freestanding (001)-oriented antipolar Pbca HfO$_2$ thin film with a thickness of 6 cation layers, indexed with a = 10.0 Å, b = 5.2 Å, c = 5.0 Å, no adsorbates, La-doped in the first cation layer, 2 La on Hf sites and 1 O vacancy per 52 Å² cell by LDA on r²SCAN+rVV10 geometries (remark: not checked against measurements) → solution energy E$_{sol}$ of La from hexagonal La$_2$O$_3$, with release of monoclinic HfO$_2$ -0.691 eV per La, dopant-induced shift in the vacuum-level step ΔE$_{vac}$ (dopant side minus far side) -2.26 eV
gas-phase dissociation GaPhCl2 → GaCl2 + Ph by CCSD(T)//ωB97X-D3(BJ) (remark: not checked against measurements) → bond dissociation energy at 0 K 3.79 eV
ordered Hf$_{0.5}$Zr$_{0.5}$O$_2$ (space group Pc, #7), defect pair of a N-for-O substitution and a La-for-Zr substitution, polar orthorhombic phase, Hf and Zr in alternate (001) planes, charge +1, spin 1/2, on the O site with 2 Hf and 2 Zr at a mean 2.19 Å, about C1 symmetry, nucleus: O with 1 N at 1.35 Å, 1 Zr at 2.25 Å and 2 Hf at 2.33 to 2.45 Å, 1.35 Å from the atom with the most spin by r²SCAN on HSE06 geometries → electric quadrupole interaction constant eQV_zz/h of O-17 -11.2 MHz, net unpaired spin inside the atomic Voronoi polyhedron 0.216 electrons
amorphous Ga-Zn oxide (Ga:Zn = 2:1), O atom (bonded to 2 Ga and 1 Zn; 2.96 Å from the defect) at an O vacancy holding one H (charge +1; as H on metal; the missing O was bonded to 2 Ga and 1 Zn; nearest metals Zn at 1.7 Å, Ga at 1.8 Å, Ga at 3.1 Å, Ga at 3.3 Å and Ga at 3.3 Å) by r2SCAN (remark: such values missed their lab check; a learned potential made the glass) → ¹⁷O quadrupolar coupling constant C_Q 5.54 MHz, η (EFG) 0.45
elementary step CH$_3$CHCH$_2$* → CH$_3$CHCH* + H* on the Si-terminated (111) surface of CoSi$_2$ at a preadsorbed Si coverage of 16.1 nm⁻², surface cell area 1.12 nm² by rev-vdW-DF2 (remark: this method missed its lab check on clean surfaces' barriers; the barrier may be too high, as the path starts above the reactants' lowest state) → forward barrier E$_a$,fwd, referenced to the adsorbed reactant 1.67 eV, E$_a$,rev (from separately adsorbed products) 1.34 eV, E$_a$,app (from the gas-phase reactant) 0.43 eV, ΔE$_a$,app (covered − clean), with gas-phase reference states 0.40 eV
gaseous BMe2(NH3), name: amminedimethylboron by binary-encounter-Bethe (BEB) theory on G0W0 levels//ωB97X-D3(BJ) (remark: this method missed its lab check) → maximum total electron-impact ionization cross section 13.4 Å²
Mo3Si (space group Pm-3n), Fe migration by the vacancy mechanism, on Mo's site, paired with a vacancy of Mo, rich limits set by the pure elements or spontaneous vacancies, ignoring other compounds by r2SCAN (remark: this method missed its lab check; an upper bound; diffusion in real samples may be far faster) → diffusion activation energy at the equilibrium vacancy concentration under Mo-rich conditions 4.50 eV, diffusion activation energy at the equilibrium vacancy concentration under Si-rich conditions 4.06 eV
hydroxyl-terminated alpha-Al$_2$O$_3$(1$\bar{1}$02) with 4.1 terminal and 4.1 bridging OH groups per square nanometer, C atom (in CH3; bonded to 3 H, and to Al of the surface) of reacted AlMe3 (split into C2H6Al (on Al and O) and CH3 (on Al)), adsorbate coverage of 0.82 per nm² by HSE06 ΔSCF on r²SCAN+rVV10 geometries (remark: its lab check passed, but had no case like this; other products may be lower) → E$_B$(C 1s) (adsorbate-free surface E$_{vac}$ = 0, calibrated to one experimental line) 287.55 eV
amorphous multicomponent oxide with In, Ga and Zn cations in a mole ratio of 2:1:3, O atom (bonded to 2 Ga and 1 Zn; 3.13 Å from the defect) at an O vacancy holding one H (charge +1; as H on metal; the missing O was bonded to 3 In; nearest metals In at 2.1 Å, In at 2.2 Å, In at 2.6 Å, Ga at 2.7 Å and Ga at 3.2 Å) by LAK on r²SCAN geometries (remark: such values missed their lab check; a learned potential made the glass) → ¹⁷O quadrupolar coupling constant C_Q 4.41 MHz
atomic N adsorbed on Mo(110) precovered with 1.7 ethylbenzene per nm², 1.75 nm² cell, PhEt: ethylbenzene by optB88-vdW//rev-vdW-DF2 (remark: the same calculation in rev-vdW-DF2 missed its lab check on clean surfaces; the search may have missed a lower arrangement of the layer; the clean surface's cell may differ in width) → adsorption energy difference from the bare surface (positive if weaker) -0.09 eV
amorphous La$_2$Si$_2$O$_7$ network, reaction Si-O + HCl → Si-Cl + H-O of one molecule with one Si-O bond, single site picked for low TS energy, d(Si–O) = 1.6 Å, attacked Si coordination 4 O, leaving O coordination 1 Si + 2 La, angles to the bond at that O = 95°, 116° by PBE0-D3(BJ) on r²SCAN+rVV10 geometries (remark: a learned potential made the glass) → calculated gamma-point energy gap of the simulation cell before exposure to the molecule 6.96 eV
BH$_3$* → BH$_2$* + H* on Ru(0001) precovered with 6.9 Cl/nm², surface cell area 1.02 nm² by optB88-vdW//rev-vdW-DF2 (remark: the same calculation in rev-vdW-DF2 missed its lab check on clean surfaces' barriers; the saddle has no imaginary mode on a rigid slab; any barrier to entering the layer is left out; the saddle is mainly another motion than the bond's breaking) → E$_a$,app (from the gas-phase reactant) -1.24 eV